Simulation summary

aqueous conversion of [MoO2(C2H2O3)(OH)(H2O)]⁻ (distorted octahedral, singlet, ligand bound by 1 alcohol O and 1 carboxyl O) to [MoO3(C2H3O3)(H2O)]⁻ (octahedral, singlet, ligand bound by 1 alcohol OH and 1 carboxyl O, protonated at coordinated alcohol O), balanced by liquid water; ligand, in any protonation state: glycolate; ωB97M-V/SMD//B3LYP-D4 with no outer waters (remark: not checked against measurements); ΔG° at 25 °C 23.7 kJ/mol
rutile titanium dioxide, Mg_Ti, charge -1, spin 1/2, about Cs symmetry, nucleus: O with 1 Mg at 2.08 Å and 2 Ti at 2.08 to 2.10 Å, with the most spin; r²SCAN on HSE06 geometries (remark: this charge is never the stable one; in a test radical the isotropic part was over 25% off the all-electron value); isotropic hyperfine interaction with the oxygen-17 nucleus -96.2 MHz; ¹⁷O axial hyperfine parameter b with A∥ = a + 2b -120 MHz